Q: What does hybrid DFT (HSE06) give for AlAgMgSe3 in No. 8 (ordering with Cm symmetry, 57% of pairs unlike)?
A: The volume is 26 Å³ per atom.

Task: estimate the SOGGA result for ZrCu2Sn in P63/mmc.
Answer: volume 16 Å³ per atom